Simulation summary

| crystal | symmetry | case | method | remark | result |
|---|---|---|---|---|---|
| tetragonal Be7SiN6(103) | P-4m2 | - | r2SCAN meta-GGA | may be polar | surface energy 2.15 J/m² |
| triclinic NbRe5Te8 | P1 | temperature: 300 | r2SCAN+rVV10 | - | lattice thermal conductivity along c at 300 K by the Boltzmann equation in r2SCAN 6.19 W/(m K) |
| tetragonal LaMg12(112) | I4/mmm | - | r2SCAN meta-GGA | - | work function 3.47 eV |
| Cu6Al2Si | Immm | - | r2SCAN meta-GGA | - | resistivity times mean free path 12.1 10⁻¹⁶ Ω m²; resistivity times mean free path, along the best axis 9.7 10⁻¹⁶ Ω m²; resistivity times mean free path, along the worst axis 18.3 10⁻¹⁶ Ω m²; spin polarisation of the current, negative for the minority spin 0.00 % |
| CsGaTe2 | C2/c | - | r2SCAN+rVV10 | - | density 4.77 g/cm³; energy above competing phases 29 meV/atom; cohesive energy 3.05 eV/atom |
| CaZnTi2O6 | P42mc | - | r2SCANh | - | calculated band gap 3.33 eV |
| monoclinic CsIr5S8 | C2/m | - | r2SCAN meta-GGA | - | volume 19.4 Å³ per atom |
| triclinic MgIn3SnP5 | P1 | - | r2SCAN+rVV10 | - | bulk modulus 68 GPa |
| tetragonal Nb2MoGe2 | P4/mbm | - | r2SCAN meta-GGA | - | volume 16.2 Å³ per atom |
| orthorhombic CdIn2SiN4 | Pmn21 | - | r2SCAN meta-GGA | - | calculated least direct gap 1.39 eV |
| KTi3Te6 | P-31m | - | r2SCAN+rVV10 | - | density 4.71 g/cm³; energy above competing phases -1 meV/atom; cohesive energy 3.97 eV/atom; states at Fermi level 0.50 per eV per atom |
| GdB3O6 | C2/m | - | HSE06, on the structure from r2SCAN | - | electronic permittivity 2.73 |
| cubic Cu3MoO6 | Pa-3 | temperature: 300 | r2SCAN+U | without scattering by spins | lattice thermal conductivity in its best direction at 300 K by the Boltzmann equation in r2SCAN+U 1.56 W/(m K); mean lattice thermal conductivity with one isotope of each element at 300 K by the Boltzmann equation in r2SCAN+U 1.56 W/(m K); lattice thermal conductivity along a at 300 K by the Boltzmann equation in r2SCAN+U 1.56 W/(m K); lattice thermal conductivity along b at 300 K by the Boltzmann equation in r2SCAN+U 1.56 W/(m K); lattice thermal conductivity along c at 300 K by the Boltzmann equation in r2SCAN+U 1.56 W/(m K) |
| monoclinic Si3O6S | Cm | - | r2SCAN+rVV10 | - | density 1.79 g/cm³; energy above competing phases 65 meV/atom; cohesive energy 6.15 eV/atom |
| tetragonal Li2BaGeTe4 | I-42m | - | r2SCAN+rVV10 | - | calculated least direct gap 0.45 eV |
| rhombohedral BiSiTe3 | R-3 | - | r2SCAN+rVV10 | - | bulk modulus 24 GPa |